DFT results

| Formula | Symmetry | Case | Theory | Remark | Result |
|---|---|---|---|---|---|
| Ru(Me-amd)2(CO)2 adsorbed on Al-terminated RuAl(100) precovered with 22.3 Ru per nm² | - | 1.61 nm² cell, Me-amd: N,N'-dimethylacetamidinate | rev-vdW-DF2 | this method missed its lab check on clean surfaces; an adsorbed state may be short-lived; the search may have missed a lower arrangement of the layer | ΔE_ads (negative for stable adsorption) -6.71 eV |
| monoclinic Ga2O3 | - | Bi(Ga) center, Ga site with O coordination number 6 and average bond distance 2.00 Å, supercell moment 0 μB for charge +2, 1 μB for charge +1 | HSE06 + one-dimensional multiphonon theory | the host also self-traps holes; other routes probably dominate; the repulsion is overstated; such values missed their lab check badly, and real capture can be far faster | direct non-radiative multiphonon capture cross-section for holes at room temperature, defect initially in charge state +1 1.9e-23 cm²; direct non-radiative multiphonon capture cross-section for holes at 450 K, defect initially in charge state +1 1.9e-22 cm²; nonradiative hole capture coefficient at room temperature, direct multiphonon emission, for a centre initially in charge state +1 1.1e-16 cm³/s; Ea(σp) near 300 K, q = +1 before capture 0.15 eV |
| pristine hexagonal La2O3(0001) | - | C atom (bonded to 3 H and Si; one of 6 alike) of intact adsorbed SiMe3(NHSiMe3), surface coverage 0.83 nm⁻² | PBEsol ΔSCF on r²SCAN+rVV10 geometries | not checked against measurements; a little less sure, as it converged slowly | core-level C 1s binding-energy shift (relative to C bonded to 3 H and Si in gaseous SiMe3(NHSiMe3)) -0.50 eV |
| Nb adatom on Ir(100) | - | - | r²SCAN+rVV10 | this method missed its lab check on metal adatoms | adatom adsorption energy, E_ads = E(slab+atom) − E(slab) − E(atom) -8.176 eV |
| atomic I adsorbed on Si-terminated NbSi2(10-12) precovered with 15.6 Si per nm² | - | surface cell area 1.53 nm² | optB88-vdW//rev-vdW-DF2 | the same calculation in rev-vdW-DF2 missed its lab check on clean surfaces; the surface itself rearranges; the layer rearranges into a lower form than its reference; an adsorbed state may be short-lived; the layer has a lower arrangement that the search missed; the layer is metastable | ΔE_ads (negative for stable adsorption) -2.74 eV; change in E_ads with respect to the pristine surface (positive = less strongly bound) 0.03 eV |
| InGaZnO4 | P2/m | Li(Zn)–N(O), cation-ordered model, O sublattice site surrounded by 2 Ga + 2 Zn at 2.03 Å on average, spin moment 2 μB at charge +2 and 1 μB at charge +1, higher-energy local minimum at charge +1 | DD-r²SCAN + one-dimensional multiphonon theory with HSE06 coupling | one charge is never the lowest (negative U); one vibration describes it poorly; from an extrapolated curve; other routes probably dominate; such values missed their lab check badly, and real capture can be far faster | direct non-radiative multiphonon capture cross-section for holes at room temperature, defect initially in charge state +1 3.1e-19 cm² |
| monoclinic HfO2 | - | Nb(Hf)–Si(Hf), charge -1, spin 1, about C1 symmetry, nucleus: Hf with 7 O at 2.04 to 2.27 Å, 3.3 Å from the atom with the most spin | PBEsol on HSE06 geometries | hardly checked against measurements for such a metal; the isotropic part lacks core polarization | ¹⁷⁷Hf isotropic hyperfine parameter a_iso 4.32 MHz; ¹⁷⁷Hf dipolar HFC A_dip (A∥ = A_iso + 2A_dip) -0.18 MHz |
| unsupported (0001) nanosheet of 7 cation layers taken from the wurtzite polymorph of ZnO (P6_3mc) | - | 2×2 surface cell, positive face with 2 OH⁻ added, negative face with 2 H⁺ added, 1 Mg replacing Zn per 36 Å² cell, located in the negative face's outermost cation layer | LDA on r²SCAN+rVV10 geometries | the same calculation in r2SCAN+rVV10 missed its lab check | Mg segregation energy relative to the central layer of the film, negative for favorable segregation 0.016 eV per Mg |
| vanadium on Mo's site in free-standing monolayer MoSi2N4 | - | - | rev-vdW-DF2 | such values missed their lab check | (0/-1) level relative to the valence band maximum 0.49 eV; (0/-1) level's depth below the conduction band minimum 1.28 eV; position of the 0/-1 defect transition level relative to E_vac -5.09 eV |
| the reaction Hf(N(CH3)2)3(NH)* → Hf(N(CH3)2)3* + NH* on Hf/N-terminated HfN(100) | - | - | RPBE//rev-vdW-DF2 | this method puts whole depositions too far uphill | reaction energy relative to isolated adsorbed species, without coadsorbate interactions 1.67 eV |
| wurtzite AlN | P63mc | S on N's site next to Si on Al's site, in its lowest form at each charge | HSE06 | not checked against measurements | lowest principal elastic dipole moment at charge 0 (positive sign: defect expands the lattice) 12.9 eV; P2 (q = 0), elastic dipole tensor eigenvalue with P1 ≤ P2 ≤ P3 (positive for expansion) 17.1 eV; maximum eigenvalue of the elastic dipole tensor Pij for q = 0 (positive = expansive) 21.8 eV |
| clean (111) surface of copper | - | O atom (in C3NiO3; bonded to C; one of 3 alike) of the adsorbed product of the step Ni(CO)4 → Ni(CO)3* + CO*, surface coverage 1.14 nm⁻² | PBEsol ΔSCF on r²SCAN+rVV10 geometries | not checked against measurements; the product may have lower forms | BE(O 1s) + Φ(adsorbate-free surface) − BE(O 1s, O bonded to C in Ni(CO)4 gas) -2.93 eV |